Within DFT-PBE, orthorhombic ZrSn2(010) surface [Fddd] (9.7 Å film) is found to have a work function φ of 4.22 eV.
monoclinic TiIrO4(010) surface [P21/c] (9.2 Å film) was studied in PW91, where its work function φ equals 6.54 eV.
tetragonal NiIn2(101) surface [I4/mcm] (6.3 Å film) was studied in DFT-PBE, where its work function φ equals 4.21 eV.
Within DFT-PBE, neutral antimony on the tellurium site (site 1 of 6) in a sheet of Bi3SbTe6 (20-atom cell) (remark: doubtful) is found to have a work function φ of 5.25 eV.
The (100) surface of RuP [Pnma] (8.2 Å film) was studied in DFT-PBE, where its work function φ equals 4.76 eV.
TiN(110) surface (9.0 Å film) was studied in DFT-PBE, where its work function φ equals 3.08 eV. Experimentally, TiN (Fm-3m) has a work function of 4.7 eV.
The (001) surface of IrCoSi2 [P21] (9.2 Å film) was studied in DFT-PBE, where its work function φ equals 4.64 eV.
The (11-20) surface of AlB2-type TiB2 [P6/mmm] (9.1 Å film) was studied in DFT (LDA), where its work function φ equals 4.69 eV. In experiments on TiB2 (P6/mmm), the work function is 3.95 eV (Richardson constant 35 A/cm2/K2, thermionic emission).